r2SCAN gives monoclinic Li3Mn2PaSe6 [C2/m, monoclinic] a hole mass along an axis tilted 10° from [101] of 0.63 m0, a hole mass along the b-axis of 0.70 m0 and a hole mass along an axis tilted 11° from [10−1] of 8.3 m0.

r²SCAN+U gives tetragonal BaYCuCoO5 [P4/nmm, tetragonal] an in-plane (ab) hole effective mass of 0.61 m0.

r²SCAN+rVV10 predicts that Co(SCN)2 [C2/m] has a hole eff. mass (3° from a) of 2.0 m0, a hole mass along the b-axis of 2.3 m0 and a m_h at 3° to the (001) plane normal of 28 m0.

r²SCAN+rVV10 predicts that orthorhombic KNaPdTe2 [Cmc2_1, orthorhombic] has a hole effective mass along [001] of 0.81 m0, a hole mass along the b-axis of 1.2 m0 and a hole eff. mass (a direction) of 1.7 m0.

r2SCAN predicts that orthorhombic NaYb2F7 [Cmm2, orthorhombic] has a hole effective mass along [001] of 5.8 m0.

r2SCAN gives rhombohedral YHO [R-3m, rhombohedral] an in-plane (ab) hole effective mass of 1.1 m0 and a hole effective mass along [001] of 1.6 m0.

r²SCAN+U+rVV10 gives monoclinic PbMnH2Cl8 [C2/m, monoclinic] a hole effective mass along [001] of 0.84 m0, a hole mass along the b-axis of 3.7 m0 and a hole effective mass along a* of 11 m0.

r2SCAN predicts that CaSb3F15 [P212121] has a hole mass along the b-axis of 4.9 m0, a hole effective mass along [001] of 19 m0 and a hole eff. mass (a direction) of 23 m0.